First-principles data

r2SCAN+rVV10 predicts that 2,2,6,6-tetramethyl-3,5-heptanedione (enol) adsorbed on a-Si₃N₄ surface bearing 4.3 NH₂ groups and 4.3 NH groups per nm² (2.33 nm² cell) (remark: one patch of a glass that a learned potential made; the slab has a lower form) has a change in the cell's dipole moment on adsorption (positive if its positive end points outward) of 0.42 e Å, a zero-point energy (ZPE) contribution to the adsorption energy of 0.04 eV and a ΔS_ads (harmonic, 250 °C, 1 bar) of -190 J/(mol K).

HISS predicts that an O vacancy near the interface of amorphous SiO2 on amorphous InGaZnO4 (4.3 Å into the amorphous InGaZnO4 from interface 2, at a site bonded to 4 Zn) (remark: one site in one model; shallow levels aren't counted; a nearby site is lower; a lower state of another sort isn't counted; includes a wider rearrangement of the stack; a lower structure may be missing) has a stable charge state q at EF = EV (amorphous InGaZnO₄) of 2 e and a stable charge state with the Fermi level at the conduction band minimum of a-InGaZnO₄ of 0.00 e.

r2SCAN+rVV10 gives the reaction F(g) → F(surface) on initially bare Al(111), after adsorbing 7.3 F per nm² (0.83 nm² cell) (remark: this method missed its lab check; a rebuilt layer, which a real surface needn't reach) a ΔEr averaged over coverage from 0 to this value of -5.44 eV.

RPBE//rev-vdW-DF2 predicts that the reaction Al(CH₃)₃* + RhCl(PF₃)₂* → Al(CH₃)₃Cl* + Rh(PF₃)₂* on the Al/Rh-terminated RhAl(110) surface (remark: only an estimate, as no saddle converged) has an activation energy Ea (reference: reactants adsorbed separately) of 0.44 eV.

transition-state theory with Eckart tunneling on ωB97M-V//ωB97X-D3(BJ) predicts that the protolysis reaction MoCl₄(g) + CH₃CH(CH₃)OH(g) → Mo(CH₃CH(CH₃)O)Cl₃(g) + HCl(g) (remark: this method missed its lab check on rates; overstated, as the saddle lies below the reactants) has a log10 P_rxn (per collision, T = 100 °C, high-pressure limit) of -3.9, a log10 P_rxn (per collision, T = 200 °C, high-pressure limit) of -4.2, a log10 P_rxn (per collision, T = 300 °C, high-pressure limit) of -4.4 and a log10 P_rxn (per collision, T = 400 °C, high-pressure limit) of -4.5.

r²SCAN predicts that an In atom (bonded to 5 O; to 6 O without the defect; 2.58 Å from the defect) at an O vacancy holding one H (charge -1; as H on metal; the missing O was bonded to 3 In and 1 Ga; nearest metals Ga at 1.9 Å, In at 2.6 Å, In at 2.7 Å, In at 3.1 Å and Ga at 3.2 Å) in amorphous InGaZnO4 of low density (5.53 g/cm³) (remark: such values missed their lab check, which had only other elements; a learned potential made the glass; metals trap two of the electrons, and in HSE06 such forms are almost never as stable as charge +1; includes a lasting rearrangement of the glass) has a ¹¹⁵In quadrupole coupling C_Q (eQV_zz/h) of 239 MHz and a quadrupolar asymmetry parameter ηQ of 0.53.

transition-state theory with Eckart tunneling on PBE0-D3(BJ)//ωB97X-D3(BJ) gives the gas-phase reaction Mo(CO)5 + SiF(OH)(OSiH3)2 → MoH(OSiF(OSiH3)2)(CO)5 (second reactant: a molecular model of a silanol beside a fluoride; surface modeled: silica) (remark: not checked against measurements) a log10 k_HPL at 100 °C (k in cm³/molecule/s) of -26.6, a log10 k_HPL at 200 °C (k in cm³/molecule/s) of -24.6, a log10 k_HPL at 300 °C (k in cm³/molecule/s) of -23.2 and a log10 k_HPL at 400 °C (k in cm³/molecule/s) of -22.2.

rev-vdW-DF2//r2SCAN+rVV10 predicts that the reaction Ge2H6(g) → GeH3* + GeH3* (dissociative adsorption) at the two atoms of one dimer (bare Ge and bare Ge) on H-terminated Si₀.₅Ge₀.₅(001)-(2×1) apart from the reaction site, pseudomorphically strained to Si (−2.0%) (2.36 nm² cell) (remark: not checked against measurements; one random arrangement of the alloy) has an adsorption energy prior to reaction, negative for binding of -0.45 eV and a reaction energy relative to the separated reactants, product at the best site found of -1.79 eV.